Computed values

Al (space group Fm-3m), B migration by the interstitial mechanism, at the highest saddle for diffusion in three dimensions, B next to 6 Al; r2SCAN; minimum B-Al distance 1.97 Å; distance from B to the nearest ideal Al lattice site 1.41 Å; jump length λ of the boron atom 2.82 Å
Al₃Ti (space group I4/mmm, #139), interstitial boron diffusion, highest-energy transition state of (001) in-plane migration, B with 4 Al and 2 Ti neighbors; r2SCAN; minimum B-Al distance 1.95 Å; minimum B-Ti distance 2.17 Å; distance from B to the nearest ideal Al lattice site 1.42 Å; jump length λ of the boron atom 2.41 Å